formula & case & theory & remark & energy of the relaxed post-impact slab and all outgoing species at rest, relative to the initial slab plus the isolated projectile [eV] \\
\hline
clean Si(100) surface with the p(2×2) buckled-dimer reconstruction & one impact of a neutral 35 eV Ar atom, arriving at 90° to the surface plane, directed at a point 0.1 Å from the highest silicon atom, line of approach 0.10 Å from top Si and 1.82 Å from Si 1.4 Å down from the top, target at 0 K & r2SCAN+rVV10 on r2SCAN geometries & not checked against measurements; one trajectory, not a mean & 4.71 \\